Calculated properties

* AlTi2O5 (#63), (0 0 1) surface, film thickness 19.3 Å: optPBE-vdW work function 3.63 eV
* FeLaSi3 (#107), (1 0 0) surface, film thickness 8.3 Å: HISS (remark: doubtful: the cells may be in different spin or electronic states, so their differences needn't come from the stated change) work function 3.82 eV
* InSbSe2 (#166), (11-20) surface, film thickness 18.7 Å: GGA-PBEsol work function 4.22 eV
* Y2Sb (#129), (1 0 0) surface, film thickness 11.0 Å: r²SCAN work function 3.34 eV